We ran rSCAN on RbTlSc$_2$Te$_4$ (#187) (remark: doubtful: it includes the strain energy of another functional's geometry) and found that its formation enthalpy is -1.27 eV per atom.

We ran rev-vdW-DF2 on SnZn$_7$Se$_4$Te$_4$ (#6) and found that its formation enthalpy is -0.31 eV per atom.

When Pt$_3$Ge (#74) is calculated with RPA@r2SCAN, the formation enthalpy is -0.33 eV per atom.

When TiNbO$_4$ (#119) is calculated with TPSS (remark: doubtful: it includes the strain energy of another functional's geometry), the formation enthalpy is -2.80 eV per atom.

When KGeP (#160) is calculated with r2SCAN meta-GGA, the formation enthalpy is -0.38 eV per atom.

When ZrTl$_2$Ga (#139) is calculated with OFR2, the formation enthalpy is -0.07 eV per atom.

We ran MS-B86bl on Ba$_4$Ir$_4$Ga$_2$SiGe (#107) (remark: doubtful: it includes the strain energy of another functional's geometry) and found that its formation enthalpy is -0.54 eV per atom.

We ran HSE06 hybrid DFT on TaTi$_2$ (#227) and found that its formation enthalpy is 0.18 eV per atom.

When TiNbGa$_2$As$_2$ (#99) is calculated with rev-vdW-DF2 (remark: doubtful: it includes the strain energy of another functional's geometry), the formation enthalpy is -0.47 eV per atom.

We ran r2SCAN meta-GGA on Y$_5$Lu$_3$Sb$_8$ (#166) and found that its formation enthalpy is -1.34 eV per atom.

When TiV$_3$In$_2$B$_2$ (#156) is calculated with HSE06 hybrid DFT, the formation enthalpy is -0.37 eV per atom.

When VIrSe$_4$ (#12) is calculated with r2SCAN+rVV10 (remark: doubtful: it includes the strain energy of another functional's geometry), the formation enthalpy is -0.52 eV per atom.

When Cs2TlScCl6 (P4/mmm) is calculated with PET-OMAD-S (machine-learned potential), the formation enthalpy is -1.78 eV per atom.

When FeAlSi$_2$ (#63) is calculated with SevenNet-0 (machine-learned potential), the formation enthalpy is -0.43 eV per atom.

When KSbSeTe (#160) is calculated with DFT-LDA, the formation enthalpy is -0.68 eV per atom.

We ran optB86b-vdW on Ta8Ru3Zn (P4/mmm) (remark: doubtful: it includes the strain energy of another functional's geometry) and found that its formation enthalpy is -0.17 eV per atom.